Simulation summary

Within DFT (PBE), the (112̄0) surface plane of rhombohedral ordered PbS₀.₈Te₀.₂ [R3̄m, #166] (6.5 Å thick film) is found to have a workfunction of 4.28 eV.